| Formula | Symmetry | Case | Functional | Incompressibility [GPa] |
|---|---|---|---|---|
| tetragonal Y4AlS3 | I4/mmm | keeping the Y4InS3 lattice | HSEsol | 74 |